First-principles data

formula  symmetry  system  theory  result
sodium gallium nitride (Na9Ga25N25)  P3m1, #156  wavelength: 1064, thickness: 10  DFT-PBEsol  contrast of the reflectance between polarisations at 1064 nm 37 points; mean absorption of a small sphere in water from 400 to 700 nm 6.6 μm² per μm³; mean absorption of a small sphere in water from 700 to 1350 nm 29.7 μm² per μm³; mean ε2 of the transitions between bands from 800 to 2500 nm 4.3
potassium copper sulfide (KCu2S2)  I4/mmm, #139  wavelength: 1064, thickness: 10  DFT-PBEsol  contrast of the reflectance between polarisations at 1064 nm 75 points